Computed values

compound	symmetry	case	theory	density of electronic states g(E) within roughly 0.4 eV on either side of the Fermi level [states/eV per atom]
orthorhombic Mo3TiTe8	No. 25	v_Mo (q = 0) (site 3 of 3), 24-site supercell	HISS	0.283
Sr2MgAg4Ga3	P-4m2	neutral Ga vacancy (4-fold site), 30-atom cell	HSE06	0.422